Computed values

According to r²SCAN, Au<sub>5</sub>Sb<sub>3</sub> in P4/mmm has a n(Au 5d) per atom summed over filled states of 9.7, an occupied Au 5d band centre relative to E<sub>F</sub> of -4.33 eV, a n(Sb 5s) per atom summed over filled states of 1.8, an occupied Sb 5s band centre relative to E<sub>F</sub> of -9.46 eV, a n(Sb 5p) per atom summed over filled states of 3.3 and an occupied Sb 5p band centre relative to E<sub>F</sub> of -3.67 eV. According to r2SCAN+U, Mn<sub>3</sub>NpO<sub>6</sub>F<sub>2</sub> in C2/m has an electric field gradient (EFG) V<sub>zz</sub> at fluorine nuclei of -7.11 ×10²¹ V/m² and an asymmetry parameter of the electric field gradient at F of 0.62. At the r²SCAN level, LaMgPtZn<sub>2</sub> in Imm2 shows an interband imaginary permittivity ε″ at 0.5 eV of 69, an interband imaginary permittivity ε″ at 0.75 eV of 60, an interband imaginary permittivity ε″ at 1 eV of 42, an interband imaginary permittivity ε″ at 1.25 eV of 28, an interband imaginary permittivity ε″ at 1.5 eV of 22 and an interband imaginary permittivity ε″ at 2 eV of 13. At the r²SCAN level, Li<sub>3</sub>Au<sub>3</sub>In<sub>2</sub> in R3m shows a theoretical E<sub>gap</sub> of 0.00 eV. According to r²SCAN, V<sub>2</sub>Ga in Cmcm has an orbital-resolved DOS at E<sub>F</sub> for V 3d (eV⁻¹ per V atom) of 0.86, an orbital-resolved DOS at E<sub>F</sub> for Ga 4s (eV⁻¹ per Ga atom) of 0.010 and an orbital-resolved DOS at E<sub>F</sub> for Ga 4p (eV⁻¹ per Ga atom) of 0.14. At the r²SCAN level, CoGaCr4S8 in F-43m shows a conduction-band density-of-states effective mass of 0.94 mₑ, an effective density of states at the conduction band edge at 300 K of 2.3e+19 per cm³, an energy separation to the next conduction band of the same spin of 0.39 eV, a hole effective mass of 3.7 mₑ, an effective hole mass for density of states calculations of 6.1 mₑ and a valence band effective density of states N<sub>v</sub> at 300 K of 3.8e+20 per cm³. At the r2SCAN shifted to the HSE06 gap level, MgGaAlS<sub>4</sub> in Imma shows a refractive index n (λ → ∞) of 2.41, an ε<sub>∞</sub> of 5.79, a 589 nm refractive index of 2.56, a long-wavelength birefringence of 0.023, an optical birefringence at 589 nm of 0.052 and an energy at which direct absorption first reaches 1 per micrometre of 2.21 eV. At the r²SCAN level, BiInRuO<sub>6</sub> in P-31c shows an E<sub>form</sub> of -1.23 eV per atom.